Calculated properties

## In6GaAs7 (indium gallium arsenide) (space group R3, no. 146), lattice parameters set to In6GaP7 values
PBEsol results
B_0: 92 GPa